DFT results

baddeleyite-type hafnia, Ti_{Hf}–In_{Hf} pair, charge 0, spin 1/2, about C1 symmetry, nucleus: Ti with 7 O at 1.89 to 2.27 Å, part of the defect, 2.05 Å from the atom with the most spin by r2SCAN on HSE06 geometries (remark: a lower, rearranged state exists) -> Voronoi atomic spin population ρ -0.035 electrons